We ran r2SCAN meta-GGA on the Fe-Rh-Cu compound FeRh2Cu (space group Fm-3m) and found that its volume is 13.0 Å³/atom.